Computed values

| crystal | system | theory | remark | result |
|---|---|---|---|---|
| helium–lithium neutral-atom pair in isolation | lowest electronic state found, relative to the separate atoms | scalar-relativistic Hartree-Fock | not checked against measurements | interaction energy at a separation of 2 Å 0.279 eV; interaction energy at a separation of 2.2 Å 0.227 eV; interaction energy at a separation of 2.4 Å 0.182 eV; interaction energy at a separation of 2.6 Å 0.142 eV; interaction energy at a separation of 2.8 Å 0.108 eV; interaction energy at a separation of 3 Å 0.080 eV |
| neon–copper neutral-atom pair in isolation | lowest electronic state found, relative to the separate atoms | scalar-relativistic MP2 | not checked against measurements | interaction energy at a separation of 0.15 Å 9825.3 eV; interaction energy at a separation of 0.2 Å 5588.8 eV; interaction energy at a separation of 0.25 Å 3529.6 eV; interaction energy at a separation of 0.3 Å 2374.9 eV; interaction energy at a separation of 0.35 Å 1594.9 eV; interaction energy at a separation of 0.4 Å 1095.7 eV |
| manganese–lead neutral-atom pair in isolation | lowest electronic state found, relative to the separate atoms | scalar-relativistic PBE0 | not checked against measurements | interaction energy at a separation of 0.35 Å 7422.9 eV; interaction energy at a separation of 0.4 Å 5064.4 eV; interaction energy at a separation of 0.45 Å 3581.4 eV; interaction energy at a separation of 0.5 Å 2599.5 eV; interaction energy at a separation of 0.6 Å 1411.0 eV; interaction energy at a separation of 0.7 Å 792.8 eV |
| magnesium–lutetium neutral-atom pair in isolation | lowest electronic state found, relative to the separate atoms | scalar-relativistic ωB97M-V | not checked against measurements | interaction energy at a separation of 1.2 Å 49.47 eV; interaction energy at a separation of 1.3 Å 34.14 eV; interaction energy at a separation of 1.4 Å 23.85 eV; interaction energy at a separation of 1.5 Å 17.04 eV; interaction energy at a separation of 1.6 Å 12.46 eV; interaction energy at a separation of 1.8 Å 7.075 eV |
| magnesium–indium neutral-atom pair in isolation | lowest electronic state found, relative to the separate atoms | scalar-relativistic r2SCAN | not checked against measurements | interaction energy at a separation of 1.1 Å 66.22 eV; interaction energy at a separation of 1.2 Å 43.50 eV; interaction energy at a separation of 1.3 Å 29.34 eV; interaction energy at a separation of 1.4 Å 20.26 eV; interaction energy at a separation of 1.5 Å 14.25 eV; interaction energy at a separation of 1.6 Å 10.13 eV |
| gallium–silver neutral-atom pair in isolation | lowest electronic state found, relative to the separate atoms | scalar-relativistic r2SCAN | not checked against measurements | interaction energy at a separation of 1.3 Å 39.78 eV; interaction energy at a separation of 1.4 Å 24.68 eV; interaction energy at a separation of 1.5 Å 14.94 eV; interaction energy at a separation of 1.6 Å 8.705 eV; interaction energy at a separation of 1.8 Å 2.103 eV; interaction energy at a separation of 2 Å -0.617 eV |
| potassium–xenon neutral-atom pair in isolation | lowest electronic state found, relative to the separate atoms | scalar-relativistic r2SCAN | not checked against measurements | interaction energy at a separation of 3.25 Å 0.186 eV; interaction energy at a separation of 3.5 Å 0.093 eV; interaction energy at a separation of 3.75 Å 0.049 eV |
| titanium–iridium neutral-atom pair in isolation | lowest electronic state found, relative to the separate atoms | scalar-relativistic CCSD(T) | not checked against measurements; lacks spin-orbit coupling, which matters here | interaction energy at a separation of 1 Å 132.4 eV; interaction energy at a separation of 1.1 Å 77.88 eV; interaction energy at a separation of 1.2 Å 44.55 eV; interaction energy at a separation of 1.3 Å 23.91 eV; interaction energy at a separation of 1.4 Å 11.26 eV; interaction energy at a separation of 1.5 Å 3.687 eV |
| arsenic–hafnium neutral-atom pair in isolation | lowest electronic state found, relative to the separate atoms | scalar-relativistic Hartree-Fock | not checked against measurements; lacks spin-orbit coupling, which matters here | interaction energy at a separation of 1 Å 187.3 eV; interaction energy at a separation of 1.1 Å 120.3 eV; interaction energy at a separation of 1.2 Å 78.28 eV; interaction energy at a separation of 1.3 Å 51.89 eV; interaction energy at a separation of 1.4 Å 34.50 eV; interaction energy at a separation of 1.5 Å 22.88 eV |
| argon–calcium neutral-atom pair in isolation | lowest electronic state found, relative to the separate atoms | scalar-relativistic Hartree-Fock | not checked against measurements | interaction energy at a separation of 1.8 Å 7.693 eV; interaction energy at a separation of 2 Å 4.017 eV; interaction energy at a separation of 2.2 Å 2.198 eV; interaction energy at a separation of 2.4 Å 1.308 eV; interaction energy at a separation of 2.6 Å 0.858 eV; interaction energy at a separation of 2.8 Å 0.610 eV |
| potassium–tungsten neutral-atom pair in isolation | lowest electronic state found, relative to the separate atoms | scalar-relativistic r2SCAN | not checked against measurements | interaction energy at a separation of 0.7 Å 607.6 eV; interaction energy at a separation of 0.8 Å 366.8 eV; interaction energy at a separation of 0.9 Å 226.2 eV |
| an isolated pair of neutral Zr and La atoms | lowest electronic state found, relative to the separate atoms | scalar-relativistic MP2 | not checked against measurements | interaction energy at a separation of 0.8 Å 632.4 eV; interaction energy at a separation of 0.9 Å 403.4 eV; interaction energy at a separation of 1 Å 265.3 eV; interaction energy at a separation of 1.1 Å 176.1 eV; interaction energy at a separation of 1.2 Å 117.0 eV; interaction energy at a separation of 1.3 Å 77.87 eV |
| an isolated pair of neutral Ne and Os atoms | lowest electronic state found, relative to the separate atoms | scalar-relativistic ωB97M-V | not checked against measurements; lacks spin-orbit coupling, which matters here | interaction energy at a separation of 1.5 Å 9.191 eV; interaction energy at a separation of 1.6 Å 6.203 eV; interaction energy at a separation of 1.8 Å 3.032 eV; interaction energy at a separation of 2 Å 1.536 eV; interaction energy at a separation of 2.2 Å 0.837 eV; interaction energy at a separation of 2.4 Å 0.456 eV |
| calcium–thallium neutral-atom pair in isolation | lowest electronic state found, relative to the separate atoms | scalar-relativistic MP2 | not checked against measurements; lacks spin-orbit coupling, which matters here | interaction energy at a separation of 1 Å 182.9 eV; interaction energy at a separation of 1.1 Å 122.4 eV; interaction energy at a separation of 1.2 Å 83.48 eV; interaction energy at a separation of 1.3 Å 57.80 eV; interaction energy at a separation of 1.4 Å 40.43 eV; interaction energy at a separation of 1.5 Å 28.46 eV |
| an isolated pair of neutral Y and I atoms | lowest electronic state found, relative to the separate atoms | scalar-relativistic MP2 | not checked against measurements; less sure, as one determinant describes the pair poorly | interaction energy at a separation of 1.3 Å 86.94 eV; interaction energy at a separation of 1.4 Å 60.81 eV |
| an isolated pair of neutral He and As atoms | lowest electronic state found, relative to the separate atoms | scalar-relativistic PBE0 | not checked against measurements | interaction energy at a separation of 2.2 Å 0.523 eV; interaction energy at a separation of 2.4 Å 0.282 eV; interaction energy at a separation of 2.6 Å 0.150 eV; interaction energy at a separation of 2.8 Å 0.078 eV; interaction energy at a separation of 3 Å 0.039 eV |
| an isolated pair of neutral Ne and Ga atoms | lowest electronic state found, relative to the separate atoms | scalar-relativistic Hartree-Fock | not checked against measurements | interaction energy at a separation of 1.6 Å 3.748 eV; interaction energy at a separation of 1.8 Å 1.974 eV; interaction energy at a separation of 2 Å 1.103 eV; interaction energy at a separation of 2.2 Å 0.629 eV; interaction energy at a separation of 2.4 Å 0.358 eV; interaction energy at a separation of 2.6 Å 0.202 eV |
| niobium–lutetium neutral-atom pair in isolation | lowest electronic state found, relative to the separate atoms | scalar-relativistic r2SCAN | not checked against measurements | interaction energy at a separation of 0.8 Å 578.5 eV; interaction energy at a separation of 0.9 Å 347.1 eV; interaction energy at a separation of 1 Å 209.9 eV; interaction energy at a separation of 1.1 Å 128.8 eV; interaction energy at a separation of 1.2 Å 80.18 eV; interaction energy at a separation of 1.3 Å 50.22 eV |
| vanadium–gallium neutral-atom pair in isolation | lowest electronic state found, relative to the separate atoms | scalar-relativistic LDA | not checked against measurements | interaction energy at a separation of 0.25 Å 7714.3 eV; interaction energy at a separation of 0.3 Å 4992.9 eV; interaction energy at a separation of 0.35 Å 3417.5 eV; interaction energy at a separation of 0.4 Å 2433.1 eV; interaction energy at a separation of 0.45 Å 1692.5 eV; interaction energy at a separation of 0.5 Å 1193.4 eV |
| an isolated pair of neutral Cu and Rb atoms | lowest electronic state found, relative to the separate atoms | scalar-relativistic LDA | not checked against measurements | interaction energy at a separation of 0.25 Å 10862.3 eV; interaction energy at a separation of 0.3 Å 7093.3 eV; interaction energy at a separation of 0.35 Å 4702.7 eV; interaction energy at a separation of 0.4 Å 3268.1 eV; interaction energy at a separation of 0.45 Å 2345.0 eV; interaction energy at a separation of 0.5 Å 1706.7 eV |
| boron–scandium neutral-atom pair in isolation | lowest electronic state found, relative to the separate atoms | scalar-relativistic ωB97M-V | not checked against measurements | interaction energy at a separation of 0.8 Å 60.15 eV; interaction energy at a separation of 0.9 Å 34.57 eV; interaction energy at a separation of 1 Å 20.04 eV; interaction energy at a separation of 1.1 Å 11.89 eV; interaction energy at a separation of 1.2 Å 7.243 eV; interaction energy at a separation of 1.3 Å 4.423 eV |
| an isolated pair of neutral Te and Pt atoms | lowest electronic state found, relative to the separate atoms | scalar-relativistic r2SCAN | not checked against measurements; lacks spin-orbit coupling, which matters here | interaction energy at a separation of 1.2 Å 134.3 eV; interaction energy at a separation of 1.3 Å 85.26 eV; interaction energy at a separation of 1.4 Å 52.92 eV; interaction energy at a separation of 1.5 Å 32.02 eV; interaction energy at a separation of 1.6 Å 18.46 eV; interaction energy at a separation of 1.8 Å 4.000 eV |
| chromium–krypton neutral-atom pair in isolation | lowest electronic state found, relative to the separate atoms | scalar-relativistic PBE0 | not checked against measurements | interaction energy at a separation of 0.25 Å 9070.3 eV; interaction energy at a separation of 0.3 Å 5958.5 eV; interaction energy at a separation of 0.35 Å 4090.4 eV; interaction energy at a separation of 0.4 Å 2786.1 eV; interaction energy at a separation of 0.45 Å 1963.5 eV; interaction energy at a separation of 0.5 Å 1432.7 eV |
| silicon–gallium neutral-atom pair in isolation | lowest electronic state found, relative to the separate atoms | scalar-relativistic Hartree-Fock | not checked against measurements | interaction energy at a separation of 1.8 Å 1.896 eV; interaction energy at a separation of 2 Å -0.303 eV; interaction energy at a separation of 2.2 Å -1.225 eV |
| antimony–lanthanum neutral-atom pair in isolation | lowest electronic state found, relative to the separate atoms | scalar-relativistic MP2 | not checked against measurements | interaction energy at a separation of 1.1 Å 216.2 eV; interaction energy at a separation of 1.2 Å 148.4 eV; interaction energy at a separation of 1.3 Å 103.5 eV; interaction energy at a separation of 1.4 Å 72.45 eV; interaction energy at a separation of 1.5 Å 50.52 eV; interaction energy at a separation of 1.6 Å 34.84 eV |
| indium–thallium neutral-atom pair in isolation | lowest electronic state found, relative to the separate atoms | scalar-relativistic ωB97M-V | not checked against measurements; lacks spin-orbit coupling, which matters here | interaction energy at a separation of 2 Å 4.165 eV; interaction energy at a separation of 2.2 Å 1.155 eV; interaction energy at a separation of 2.4 Å -0.152 eV; interaction energy at a separation of 2.6 Å -0.656 eV |
| phosphorus–mercury neutral-atom pair in isolation | lowest electronic state found, relative to the separate atoms | scalar-relativistic Hartree-Fock | not checked against measurements | interaction energy at a separation of 2 Å 2.791 eV; interaction energy at a separation of 2.2 Å 1.327 eV; interaction energy at a separation of 2.4 Å 0.722 eV; interaction energy at a separation of 2.6 Å 0.479 eV |
| gallium–rhenium neutral-atom pair in isolation | lowest electronic state found, relative to the separate atoms | scalar-relativistic ωB97M-V | not checked against measurements; lacks spin-orbit coupling, which matters here | interaction energy at a separation of 1 Å 172.3 eV; interaction energy at a separation of 1.1 Å 108.9 eV; interaction energy at a separation of 1.2 Å 69.97 eV; interaction energy at a separation of 1.3 Å 45.46 eV; interaction energy at a separation of 1.4 Å 29.57 eV; interaction energy at a separation of 1.5 Å 18.82 eV |
| tellurium–lanthanum neutral-atom pair in isolation | lowest electronic state found, relative to the separate atoms | scalar-relativistic ωB97M-V | not checked against measurements | interaction energy at a separation of 0.35 Å 10421.9 eV; interaction energy at a separation of 0.4 Å 7235.1 eV; interaction energy at a separation of 0.45 Å 5172.9 eV; interaction energy at a separation of 0.5 Å 3774.1 eV; interaction energy at a separation of 0.6 Å 2066.6 eV; interaction energy at a separation of 0.7 Å 1245.3 eV |
| carbon–germanium neutral-atom pair in isolation | lowest electronic state found, relative to the separate atoms | scalar-relativistic MP2 | not checked against measurements | interaction energy at a separation of 1.5 Å -1.999 eV |
| antimony–mercury neutral-atom pair in isolation | lowest electronic state found, relative to the separate atoms | scalar-relativistic Hartree-Fock | not checked against measurements | interaction energy at a separation of 1.5 Å 42.64 eV; interaction energy at a separation of 1.6 Å 28.59 eV; interaction energy at a separation of 1.8 Å 13.23 eV; interaction energy at a separation of 2 Å 6.448 eV; interaction energy at a separation of 2.2 Å 3.144 eV; interaction energy at a separation of 2.4 Å 1.555 eV |
| neon–niobium neutral-atom pair in isolation | lowest electronic state found, relative to the separate atoms | scalar-relativistic Hartree-Fock | not checked against measurements | interaction energy at a separation of 1.1 Å 47.06 eV; interaction energy at a separation of 1.2 Å 32.40 eV; interaction energy at a separation of 1.3 Å 21.79 eV; interaction energy at a separation of 1.4 Å 14.59 eV; interaction energy at a separation of 1.5 Å 9.506 eV; interaction energy at a separation of 1.6 Å 6.154 eV |